DFT results

RPBE on rescaled PBEsol geometries run on Ru (space group P6₃/mmc), adsorbed I* on the (0001) facet, unreconstructed stepped (011̄9) slab, B-type steps (close-packed, triangular microfacet) alternating with A-type, terraces 10.5 Å wide on average, I adatom on an hcp site at the centre of the terrace, 3-fold coordinated by terrace Ru, 8.1 Å of step per adatom (remark: not checked against measurements) finished: relative energy ΔE with respect to the most favorable terrace site = 0.07 eV
r2SCAN run on In-Ga-O in the amorphous phase (In:Ga at. ratio 1:2), Ga atom (bonded to 4 O; 3.25 Å from the defect) at interstitial H (charge -1; as a hydroxyl; nearest metals Ga at 2.5 Å, In at 2.7 Å, Ga at 3.1 Å, In at 3.2 Å and Ga at 3.2 Å) (remark: such values missed their lab check; a learned potential made the glass; the structure isn't a minimum in HSE06; metals trap two of the electrons, and in HSE06 such forms are almost never as stable as charge +1; includes a lasting rearrangement of the glass; the sign means little, as η is near 1) finished: ⁷¹Ga NMR quadrupolar coupling parameter C_Q = -12.7 MHz, asymmetry parameter of the nuclear quadrupole interaction = 0.96
DD-r2SCAN run on wurtzite GaN (space group P6₃mc), Al_Ga-Fe_Ga pair, N↑ − N↓ equivalent to 5 μB at q = 0 and 4 μB at q = -1 (remark: such values missed their lab check) finished: relaxation energy in charge state 0, from the equilibrium geometry of charge state -1 = 0.58 eV, S (q = 0, from the q = -1 geometry) = 8.0, effective phonon frequency ħΩ for charge state 0 in the 0/-1 configuration coordinate diagram = 67 meV, relaxation energy in charge state -1, from the equilibrium geometry of charge state 0 = 0.56 eV, S (q = -1, from the q = 0 geometry) = 8.1, effective phonon frequency ħΩ for charge state -1 in the 0/-1 configuration coordinate diagram = 63 meV
PBEsol ΔSCF on r2SCAN geometries run on Pt(111)-electrode/monoclinic HfO₂(010)/Pt(111)-electrode structure, O atom (bonded to 1 Si at 1.68 Å and 2 Hf at 2.06 to 2.17 Å; bonded to the added Si; 3.9 Å into the monoclinic HfO2(010) from the electrode's outer plane) at Si on Hf's site (3.2 Å into the monoclinic HfO2(010) from the electrode's outer plane) in a stack (remark: atoms' shifts narrowly missed their lab check; one small model of the interface; atoms move off their sites; the shift's zero is unsure by a few tenths of an eV) finished: ΔBE(O 1s) vs. the defect-free m-HfO₂(010) mean at 3–5.5 Å from the metal = 0.60 eV, O 1s ΔBE, initial-state part (ref. mean line 3–5.5 Å from the metal in defect-free m-HfO₂(010)) = 0.22 eV, final-state (screening) component of the O 1s binding-energy shift with respect to the mean peak position 3–5.5 Å from the metal in monoclinic HfO₂(010) without the defect = 0.38 eV